TlLa3Hf5Se3S10 (C2/m)
functional: r²SCAN
computed bandgap: 0.0 eV

NaMg2InTe4 (Pmn21)
functional: HSE06
computed bandgap: 2.7 eV

Sc3Zr2Bi3 (P63/mcm)
functional: r²SCAN+rVV10
computed bandgap: 0.0 eV

Mg2Ga4O2S5Cl2 (P3m1)
functional: HSE06
computed bandgap: 2.5 eV